We ran RPBE ΔSCF on r2SCAN+rVV10 geometries on a C atom (bonded to 3 C and Ru; one of 2 alike) of intact adsorbed Ru(EtCp)2 on bare Mo(110) slab (θ = 0.89 nm⁻²) (remark: its lab check passed, but had no case like this; partly dissociated, with a bond stretched by over 18%) and found that its C 1s binding energy (referenced to the Fermi level, calibrated to one measured line) is 284.42 eV.

We ran rev-vdW-DF2 on an ordered monolayer of the phosphonic acid C6H7O3P (R-PO(OH)2 → RPO3* + H2, R = phenyl) on clean (100) facet of TiN (3.74 molecules/nm², 1 per cell) (remark: not checked against measurements) and found that its average reaction energy per adsorbate (uncoated surface and gas as reference, negative = favourable) is -2.99 eV, its energy change per unit area on reaction of the gas with the uncoated surface (negative if energy is released) is -11.2 eV/nm² and its work function of the surface without the monolayer is 3.20 eV.

We ran LAK on r2SCAN geometries on an H atom (neighbours Zn at 1.59 Å (which has 3 O), Zn at 1.71 Å (3 O); nearest O at 2.67 and 2.88 Å) at interstitial H (charge -1; as H on metal; nearest metals Zn at 1.6 Å, Zn at 1.7 Å, In at 3.3 Å, Zn at 3.4 Å and Zn at 3.4 Å) in a-InGaZnO4 at a low density of 5.24 g/cm³ (remark: such values missed their lab check, which had only other elements; a learned potential made the glass; usually not the lowest form at this charge) and found that its C_Q (e²qQ/h) of ²H is 0.081 MHz and its ηQ is 0.30.

When an O vacancy with added 2 H near the interface of amorphous Al2O3 on amorphous SiO2 (0.6 Å into the amorphous Al2O3 from interface 1) is calculated with HSE06 (remark: one site in one model; the passivant doesn't stay bonded at the defect; its depth differs with its charge), the total spin moment in charge state +4 is 0.00 μ_B.

We ran r2SCAN on Cu self-diffusion along the coincidence interface of Cu(111) with Ti(0001) (near-coincidence match 4:3, rotated through 30°, Ti layer strained in plane by -0.6% and -0.6%) (remark: this method missed its lab check; an idealized interface; may depend on the cell's width) and found that its Em(Cu_i) along [-101], self-interstitial is 0.62 eV and its Em(Cu_i) along [1-21], self-interstitial is 0.62 eV.

We ran LC-ωPBE-D3(BJ)/SMD//B3LYP-D4 on the aqueous cleavage of the Si-N bond of Si(OPO(OH)2)(OH)2-NHSiH3 (a cluster model of nitride in phosphoric acid) by H3PO4 (3 extra explicit H2O, [etchant] = 1 M, associative pathway) (remark: this method missed its lab check; ωB97M-V's Si-N barriers are far below those from measured etch rates) and found that its Gibbs energy of activation at 25 °C taken as the largest increase from the reactants or any preceding minimum is 34.5 kJ/mol and its log10(k_Eyring/s⁻¹) per bond at 25 °C with 1 mol/L etchant is 6.8.

We ran DD-PBE0 on r2SCAN+rVV10 geometries on Ruddlesden-Popper Ba3Ti2O7 ((001) film at 0% biaxial strain, space group Fmm2) (remark: not checked against measurements) and found that its calculated band gap is 3.90 eV.

When intact adsorbed N2H4 on α-cristobalite SiO2(101) with 4.9 single silanols per nm² (coverage 0.61 per nm²) is calculated with r2SCAN on r2SCAN+rVV10 geometries, the adsorbate-induced vacuum level shift relative to the adsorbate-free surface is -0.66 eV.

When gaseous PtH(NH2)Cl2(CO)2 is calculated with ωB97X-D3(BJ), the electric dipole moment is 2.01 D.

We ran r2SCAN+rVV10 on a free-standing HfO2 slab (parent phase: polar orthorhombic Pca21, orientation: (011), cation layers: 8) (biaxially strained by +1.5%, bare surfaces, polar axis [001]) (remark: not checked against measurements; it may have no barrier to the lower form; only metastable) and found that its vacuum-level shift on going from the negatively to the positively polarised face is -1.72 eV.

When a Ta atom (in C8H24N4Ta; bonded to 4 N, and to 2 Ru and 2 Al of the surface) of reacted Ta(NMe2)5 (split into C8H24N4Ta (on Al and Ru), C2H5N (on Al and Ru) and H (on Ru)) on bare (110) face of RuAl (θ = 1.00 nm⁻²) is calculated with r2SCAN on r2SCAN+rVV10 geometries (remark: other products may be lower), the ground-state q_Bader(Ta) is 2.14 e, the Ta Bader charge (core-hole state, incl. hole charge) is 1.65 e and the change in adsorbate Bader electron population from the ground state to the core-hole state (overestimates electron transfer) is 1.18.

When N substituting for Si (N_Si) in zinc-blende Si0.5Ge0.5 (an ordered alloy, charge 0, spin 1/2, about Td symmetry, nucleus: Ge with 4 Si at 2.40 to 2.43 Å, 4.1 Å from the atom with the most spin, mean of 12 alike) is calculated with r2SCAN on HSE06 geometries (remark: the isotropic part lacks core polarization), the isotropic hyperfine coupling A_iso of the ⁷³Ge nucleus is -9.33 MHz and the uniaxial part (A∥ − A_iso)/2 of the Ge-73 hyperfine tensor is -0.50 MHz.

When the GeF2(NH2)⁺ + NH2⁻ channel in the electron-impact ion-pair dissociation of gas-phase GeF2(NH2)2 is calculated with B2GP-PLYP-D3(BJ)//ωB97X-D3(BJ) (remark: not checked against measurements), the thermochemical threshold at 0 K is 11.62 eV.

When the gas-phase dissociative electron attachment e⁻ + OEt → C2H5 + O⁻ (parent molecule: ethoxyl radical) is calculated with ωB97M-V//ωB97X-D3(BJ) (remark: not checked against measurements; a structure keeps a stray imaginary mode), the thermochemical threshold at 0 K is 2.56 eV.

When Bi on As's site at the extrinsic stacking fault on (111) in GaAs (F-43m) (charge 0) is calculated with r2SCAN (VASP), the Q_Bader(Bi), site nearest the fault plane is -0.3 e, the distance from Bi on the site closest to the fault plane to its nearest Ga neighbor is 2.637 Å, the distance of the Bi atom from its nominal position when occupying the site nearest the fault plane is 0.01 Å, the Bader charge of Bi far from the fault is -0.3 e, the minimum Bi–Ga distance far from the fault plane is 2.638 Å and the distance of the Bi atom from its ideal site in the bulk-like region far from the fault is 0.00 Å.

When Ru substituting for Zr (Ru_Zr) in monoclinic ZrO2 (P2_1/c, No. 14) is calculated with r2SCAN with HSE06 band edges, the zero-phonon line for hole capture in charge state -1 is 2.89 eV, the structural relaxation energy after a defect of charge -1 captures a hole is 0.73 eV, the ⟨ħω⟩ (h⁺ capture, initial q = -1) is 70 meV, the lower bound on the electron–phonon coupling strength (Huang–Rhys S) for hole capture at defect charge -1 is 10.3, the ΔEb (classical, nonradiative hole capture, q = -1) is 1.60 eV and the photoluminescence linewidth at 300 K for recombination of a valence-band hole with the defect in charge state -1 is 0.57 eV.